DFT results

r²SCAN predicts that Ba2Pd4GaSn (space group P-3m1) has a density of states at the Fermi level with spin-orbit coupling of 0.52 per eV per atom.

r2SCAN+rVV10 gives MnSnTe4 (space group P2/m, #10) a density of states at the Fermi level with spin-orbit coupling of 0.45 per eV per atom.

r2SCAN+rVV10 predicts that Sc5SnBi4 (space group I4/m) has a density of states at the Fermi level with spin-orbit coupling of 0.24 per eV per atom.

r²SCAN predicts that Pt2Cu2Zn7 (space group Imm2, #44) has a density of states at the Fermi level with spin-orbit coupling of 0.27 per eV per atom and an atomisation energy per atom including spin-orbit effects of 2.87 eV/atom.

r²SCAN gives AgSnSe2 (space group R-3m, #166) a density of states at the Fermi level with spin-orbit coupling of 0.24 per eV per atom.

r²SCAN predicts that Ba2Pt4GeAs3 (space group P-4m2, #115) has a density of states at the Fermi level with spin-orbit coupling of 0.52 per eV per atom.

r²SCAN gives HfCrSb4 (space group Cm, #8) a density of states at the Fermi level with spin-orbit coupling of 0.47 per eV per atom.

r²SCAN predicts that LaAu2GaAl4 (space group P4/nmm) has a density of states at the Fermi level with spin-orbit coupling of 0.24 per eV per atom.

r²SCAN gives HfCrP (space group P-62m) a density of states at the Fermi level with spin-orbit coupling of 0.46 per eV per atom and an atomisation energy per atom including spin-orbit effects of 5.20 eV/atom.

r²SCAN gives Cu2AuGa (space group P4/mmm, #123) a density of states at the Fermi level with spin-orbit coupling of 0.29 per eV per atom.

r2SCAN+rVV10 predicts that Au5Sn2Sb2 (space group C2/m, #12) has a density of states at the Fermi level with spin-orbit coupling of 0.36 per eV per atom.

r2SCAN+rVV10 predicts that Rb2U2ZrSe6 (space group C2/m, #12) has a density of states at the Fermi level with spin-orbit coupling of 0.14 per eV per atom.

r²SCAN predicts that YbTe3O8 (space group P-1, #2) has a density of states at the Fermi level with spin-orbit coupling of 0.47 per eV per atom.

r²SCAN predicts that HfPd6Ga (space group P4/mmm) has a density of states at the Fermi level with spin-orbit coupling of 0.30 per eV per atom.

r²SCAN gives Pa2N2Po (space group I4/mmm, #139) a density of states at the Fermi level with spin-orbit coupling of 1.10 per eV per atom.

r²SCAN predicts that Sc2Ir5B4 (space group Fmmm, #69) has a density of states at the Fermi level with spin-orbit coupling of 0.30 per eV per atom and an atomisation energy per atom including spin-orbit effects of 6.60 eV/atom.

r²SCAN predicts that IrZn8 (space group I4/mmm) has a density of states at the Fermi level with spin-orbit coupling of 0.26 per eV per atom and an atomisation energy per atom including spin-orbit effects of 2.10 eV/atom.

r²SCAN gives Sr4InSn3 (space group Pmm2, #25) a density of states at the Fermi level with spin-orbit coupling of 0.26 per eV per atom.

r²SCAN gives Mg8Pt2Cu (space group Immm, #71) a density of states at the Fermi level with spin-orbit coupling of 0.34 per eV per atom and an atomisation energy per atom including spin-orbit effects of 2.94 eV/atom.

r²SCAN predicts that CaPd15Bi4 (space group P4/mmm, #123) has a density of states at the Fermi level with spin-orbit coupling of 0.42 per eV per atom.

r²SCAN gives Zr2IrCu (space group Fm-3m, #225) a density of states at the Fermi level with spin-orbit coupling of 0.82 per eV per atom and an atomisation energy per atom including spin-orbit effects of 5.92 eV/atom.

r²SCAN predicts that Ti4NbIr5 (space group P4/mmm, #123) has a density of states at the Fermi level with spin-orbit coupling of 0.70 per eV per atom and an atomisation energy per atom including spin-orbit effects of 6.56 eV/atom.

r2SCAN+U gives Bi2NiTeO8 (space group Cmmm) a density of states at the Fermi level with spin-orbit coupling of 0.20 per eV per atom.

r²SCAN gives HfMn3B2 (space group P6/mmm, #191) a density of states at the Fermi level with spin-orbit coupling of 0.44 per eV per atom and an atomisation energy per atom including spin-orbit effects of 5.06 eV/atom.